We ran PBEsol on VW3 (space group Immm) and found that its frequency of the lowest Γ-point optical mode (negative values denote imaginary frequencies) is 159.1 cm-1, its electron-phonon coupling strength λ is 0.174 and its electron mean free path (EMFP) at room temperature is 24.55 nm.
We ran PBEsol on BaMgAl3 (space group I-4m2) (+2% uniaxial strain along [100]) and found that its atomic volume is 25 Å^3/atom.
When spinel GeSi2N4 (at 7.5 GPa) is calculated with GLLB-SC, the calculated smallest valence-to-conduction band gap at the same k-point is 5.238 eV.
We ran r2SCAN on CsIrO2 (space group R-3m) and found that its CBM effective mass is 0.87 m₀.
When Zr3SeS2 (space group R32) is calculated with HSE06, the Voigt–Reuss–Hill shear modulus is 92.63 GPa, the VRH-averaged elastic modulus E is 229.0 GPa, the maximum phonon frequency at Γ (simulation cell) is 327.4 cm-1, the energy of mixing ΔE_mix (reference states: ZrS and ZrSe, both in space group P-6m2) is 20.95 meV/atom, the Voigt-Reuss-Hill Poisson ratio ν_VRH is 0.236 and the polycrystalline P-wave velocity is 6.521 km s⁻¹.
We ran MS1 on VW2NbSi4 (space group Pmm2) and found that its density of states N(E) averaged over approximately EF ± 0.2 eV is 0.511 states/eV per atom.
We ran PET-MAD-S 1.6 (machine-learned potential) on Cd4ZnSeTe4 (space group I-4m2) (-2.25% biaxial strain in the (001) plane, other dimensions held) and found that its total energy per atom referenced to zero strain is 9.510 meV/atom and its average in-plane normal stress (+ tensile, − compressive) is -2.188 GPa.
When InGa3PSb3 (space group P3m1) (-1% uniaxial strain along [0001]) is calculated with rVV10+SOC, the total energy per atom referenced to zero strain is 0.869 meV/atom and the uniaxial stress σ (positive in tension) is -0.941 GPa.
When Ca4TeSeF4 (space group Cmmm) (+1% biaxial strain in the (001) plane) is calculated with HSE06, the largest F–ligand distance in the first coordination shell is 2.346 Å and the εzz (z normal to the (001) plane) is -0.790 %.
We ran HSEsol on CuInAu2Sn2 (space group R3m) and found that its calculated Eg is 0.0 eV.
When Ru2N (space group P63/mmc) is calculated with r2SCAN, the formation energy is 0.4 eV/atom.
When FeSi (space group Pm-3m) (+2% biaxial strain in the (110) plane) is calculated with TPSS, the atomic volume is 10 Å^3/atom.